Calculated properties

BaTiGe in P4/nmm, no. 129, (001) plane strained biaxially by +1.6% by DFT-r2SCAN → a 4.372 Å, c lattice constant 10.47 Å, calculated density 4.279 g/cc, ⟨dNN⟩ 2.915 Å, shortest Ti–X distance (X in the first shell) 2.623 Å, longest Ti–neighbour distance in the first coordination sphere 2.623 Å
PdFe in Pm-3m, no. 221 by PET-OMat-S (machine-learned potential) (remark: not the ground state) → average volume per atom 14.1 A^3/atom
Lu2ScIn9 in P-3m1, no. 164, (11-20) biaxial strain, ε∥ = -2.4%, ε⊥ = 0 by DFT-PBE (remark: doubtful) → E_strain 12.43 meV atom⁻¹
ZnO in P42/mnm by GW (G₀W₀@PBEsol) → calculated bandgap energy 1.93 eV [lab value: ZnO (hexagonal, P63mc): band gap 3.3 eV]
ordered In0.5Al1.5O3 in R3, no. 146 by BLYP → average electron effective mass 0.36 mₑ
Li2VNbO6 in R-3, no. 148 by SevenNet-0 (machine-learned potential) → lowest optical phonon frequency at Γ (imaginary shown as negative) -218.9 cm⁻¹
BaSnO2 in P4mm, no. 99 by rVV10 (remark: doubtful) → hole effective mass (harmonic mean over directions) 0.916 mₑ
NbW3S7Se in Pm, -1% biaxial strain in the (001) plane by r2SCAN+rVV10 (remark: doubtful: the average over energy may be far from the value at the Fermi level itself, and can even change the other way) → average DOS within approximately ±0.4 eV of the Fermi level 0.225 states/eV per atom